At the rev-vdW-DF2 level, the reaction Ti(N(CH3)2)2Cl* → Ti(N(CH3)2)2* + Cl* on Si-terminated C49-TiSi2(021) (axes a < c < b) shows a Ti-Cl distance in the transition state (breaking bond) of 2.89 Å, a magnitude of the transition state's imaginary frequency (rigid slab) of 74 cm-1, a net Bader charge on the adsorbate in the transition state of -0.35 e and a zero-point correction to the forward barrier of -0.06 eV.

According to LAK on r2SCAN geometries, an In atom (bonded to 6 O; 3.27 Å from the defect) at an O vacancy holding two H (charge 0; as two H on metals; the missing O was bonded to 3 In and 1 Zn; nearest metals In at 1.8 Å, Zn at 2.0 Å, In at 2.2 Å, In at 2.6 Å and Ga at 3.5 Å) in amorphous-phase InGaZnO4 (remark: such values missed their lab check, which had only other elements; a learned potential made the glass; includes a lasting rearrangement of the glass) has a quadrupole coupling C_Q of ¹¹⁵In of -129 MHz.

At the CCSD(T)//PBE0-D3(BJ) level, the gas-phase reaction Hdmap → CH3NCH2CH(CH3)OH + CH3 (Hdmap: 1-dimethylamino-2-propanol) (remark: not checked against measurements) shows a reaction enthalpy at 298 K of 325.3 kJ/mol.

At the HSE06 ΔSCF on r2SCAN geometries level, the O_S defect in molybdenite (MoS2) (P6_3/mmc, #194) (2H polytype, at the measured lattice, charge 0, atom: Mo with 1 O at 2.07 Å and 5 S at 2.39 to 2.41 Å, 2.1 Å from the defect) (remark: such values missed their lab check, which had only other elements) shows a core-level Mo 3d binding-energy shift (relative to the perfect crystal) of 0.26 eV.

According to ωB97X-D3(BJ), gaseous SiF2(NH2) (name: amidodifluorosilicon) has a Hirshfeld charge on the Si atom of 0.44 e, a Hirshfeld charge on each F atom of -0.20 e, a Hirshfeld charge on the amido ligand of -0.04 e, a Hirshfeld spin population on the Si atom of 0.73, a Hirshfeld spin population on each F atom of 0.07 and a Hirshfeld spin population on the amido ligand of 0.14.

According to DFT (PBEsol), the band of the Hf-Cl stretch of Cl bonded to Hf (mixed with the torsion of OH bonded to Si; one mode per cell) at the reacting site before the step O-H* + O-HfCl3* → (O)2HfCl2* + HCl (earlier: HfCl4 binds at O-H and loses Cl as HCl) on amorphous SiO2 with 4.1 OH per nm² (1.5 nm² cell) (remark: such values missed their lab check in r2SCAN+rVV10; one small patch, and a learned potential made the glass; less sure, as it couples to atoms that were held) has a harmonic wavenumber of 392 cm-1.

According to rev-vdW-DF2//r2SCAN+rVV10, the reaction Hf* + CO(g) → Hf(CO)* at a top Hf atom (originally bonded to already come out onto the surface, 6.3 Å from its site, and has 6 F) on fluorinated m-HfO2(-111), F areal density 18.3 × 10¹⁴ cm⁻² (reconstructed surface, 1.31 nm² cell) (remark: not checked against measurements; a state may be metastable; the surface has many rebuilt forms, and lower ones may exist; the surface is metastable, as it has a lower form) has a reaction energy of the ligand's uptake of -0.02 eV.

According to r2SCAN-D4/SMD//B3LYP-D4, the aqueous cleavage of the Si-O bond of Si(OH)3-OSO2OH (a cluster model of SiO2 in sulfuric acid) by water (associative reaction in pure water with 3 more waters included explicitly) (remark: this method missed its lab check; the change with temperature is unreliable) has a log10 of the Eyring rate per bond in s⁻¹ (80 °C, in pure water) of 7.4 and a log10 of the Eyring rate per bond in s⁻¹ (160 °C, in pure water) of 8.3.

According to HSE06-D3(BJ)//r2SCAN+rVV10, the etch step SF6(g) → 3 F (each on 1 Si) + SF3 (on 1 Si) (SF6 breaking its S-F bond) on clean p(2×2)-reconstructed Si(100) surface with buckled dimers (cell area 1.18 nm²) (remark: not checked against measurements) has an activation barrier (from the adsorbed state) of 0.71 eV, a transition-state energy (relative to the separated reactants) of 0.44 eV, a reverse barrier of 8.57 eV and an overall barrier (largest rise from any state to a later one) of 0.71 eV.

According to DD-RSH-CAM, the In_C defect in 3C-CSi (remark: a charge may not be stable; a further charge may be stable; this method missed its lab check) has a highest stable charge of 5 e.

At the LAK on r2SCAN geometries level, a Zn atom (bonded to 4 O; 2.71 Å from the defect) at interstitial H (charge -1; as a hydroxyl; nearest metals Zn at 2.5 Å, Zn at 2.5 Å, Zn at 2.7 Å, In at 2.9 Å and Zn at 3.1 Å) in amorphous In-Zn-O with In:Zn = 1:2 (remark: such values missed their lab check; a learned potential made the glass; it may ionize in a larger cell; metals trap two of the electrons, and in HSE06 such forms are almost never as stable as charge +1; includes a lasting rearrangement of the glass) shows a quadrupole coupling C_Q of ⁶⁷Zn of -22.5 MHz.

According to DFT-LDA, magnesium- and hafnium-codoped wurtzite GaN, with 4.17% and 4.17% of cation sites occupied, respectively (no applied stress, one SQS realization with cell contents Ga44Mg2Hf2N48, uniformly poled (one domain)) (remark: not checked against measurements) has a piezoelectric constant e33 of 0.96 C/m², a piezoelectric constant e31 of -0.48 C/m², a piezoelectric constant e15 of -0.32 C/m² and a piezoelectric constant e31,f of a clamped film of -0.76 C/m².